Computed values

Formula	Symmetry	Method	Density of states within about 0.2 eV of the Fermi energy [states/eV per atom]
Nb3MoN4	P-6m2	AM05	0.272
AgZn$_2$	#140	PBE	0.302